At the LDA level, Se1 Te3 V1 W1 (space group P3m1, #156) (fixed WMoSeTe3 cell) (remark: doubtful) shows a DOS within ~0.2 eV of E_F of 0.345 states/eV per atom and a near-E_F spin polarization of -35.00 %. At the GGA-PBE level, orthorhombic nickel germanide (+3% [100]/[010] shear strain) shows a DOS within ~0.2 eV of E_F of 0.328 states/eV per atom, a strain energy E_s of 4.013 meV atom⁻¹ and a τ of 3.116 GPa. At the SCAN level, ordered Ba0.5Sr0.5Ga4 (space group C2/m, #12) (uniaxial [100] strain of +1%) shows a DOS within ~0.2 eV of E_F of 0.239 states/eV per atom. According to GGA-PBE, Ir1 Li1 (space group P-6m2, #187) has a DOS within ~0.2 eV of E_F of 0.653 states/eV per atom, a directionally averaged bare plasma frequency of 6.977 eV, an ω_p (basal plane) of 8.538 eV, an intraband plasma frequency ω_p (E ∥ c) of 0.506 eV, a directionally averaged resistivity–mean free path product of 8.015 10⁻¹⁶ Ω m² and a product of resistivity and electron mean free path in the ab plane of 5.361 10⁻¹⁶ Ω m². According to GGA-PBE, GeSi5C2 (space group Pmm2) has a DOS within ~0.2 eV of E_F of 0.086 states/eV per atom. At the GGA-PBE level, hexagonal vanadium disilicide shows a DOS within ~0.2 eV of E_F of 0.590 states/eV per atom. At the rev-vdW-DF2 level, Au1 Bi2 Ni1 Sn6 (space group C2, #5) ((010)-plane biaxial strain: -2.25%) shows a DOS within ~0.2 eV of E_F of 0.437 states/eV per atom. At the r²SCAN level, Mn2Co4GaSi (space group R-3m) shows a DOS within ~0.2 eV of E_F of 0.381 states/eV per atom, a near-E_F spin polarization of 72.13 % and a maximum spin magnetic moment on a single atom of 2.934 Bohr magnetons.